DFT results

Zr3AlCN in P-3m1 by HSE06 => N(E) within ~0.4 eV of E_F 0.308 states/eV per atom
Hf5Co4Pd in P4/mmm, neutral Hf vacancy (site 3 of 3), 40-atom supercell, referenced to the pure elements by PBEsol => formation enthalpy 2.3 eV
NaMgAsO4 in I-4, Ge on the As site, 1 out of 5 by Hartree-Fock => net magnetic moment of the simulation cell (spin only) 1 Bohr magnetons
Ga2Al2NP3 in Pm, As substituting for N (next to 2 Al and 2 Ga), 1 in 4 by DD-r2SCANH => calculated max. energy gap near E_F 1.551 eV, calculated energy of the lowest unoccupied state relative to the highest occupied state 1.551 eV
Ba2CuTeO6 in I4/mmm, Nb substituting for Te, 1 in 4 by TM (remark: doubtful: it includes the strain energy of another functional's geometry) => ΔE_sub -4.6 eV
ordered Sn0.25Ge0.75O2 in Cmmm, N on the O site (site 1 of 3), 1 out of 16 by r2SCAN => net magnetic moment of the simulation cell (spin only) 1 Bohr magnetons, max. atomic spin moment m_s 0.616 Bohr magnetons
orthorhombic Sb2S3, nanosheet, 2-layer by r2SCAN+rVV10 => electron affinity (EA) 4.1 eV
LaAg2Zn in R-3m by vdW-DF-cx => N(E) within ~0.4 eV of E_F 0.663 states/eV per atom
Mg2Sc6O (111) in Fm-3m, 5.2 Å thin film by HSE06 => work function Φ 3.9 eV
Zr2PdZn2 in P4/mbm by r2SCAN+SOC => N(E) within ~0.4 eV of E_F 0.714 states/eV per atom
A-site-ordered perovskite CaCu3Mn4O12, Fe on the Mn site, 12.5% Fe-doped by r2SCAN => net magnetic moment of the simulation cell (spin only) 31 Bohr magnetons, max. atomic spin moment m_s 3.835 Bohr magnetons
Hf5Te4 in I4/m, (101) surface, 14.1 Å film by SOGGA => N(E) within ~0.2 eV of E_F 0.663 states/eV per atom
ReTe2 in P-1, sheet, 1 layer by HSE06+D3 => ionisation energy 5.0 eV
MoPt5Cu4 in P4/mmm, (110) surface, 5.8 Å film by HSE06 => calculated band gap 0.0 eV
BaNi2Ge in P63/mmc by PBEsol => average volume per atom 20 Å^3/atom
BaGaGeH in P3m1 by HSE06 => calculated band gap 0.8 eV